crystal	method	remark	reaction energy (each species adsorbed separately) [eV]
Ru(C2H5)* + O* → Ru(C2H4)* + OH* on Ru(10-11)	RPBE//rev-vdW-DF2	this method puts whole depositions too far uphill	0.50
reaction MoH2(Cp)* → MoH(Cp)* + H* on Mo(111)	RPBE//rev-vdW-DF2	this method puts whole depositions too far uphill	-0.15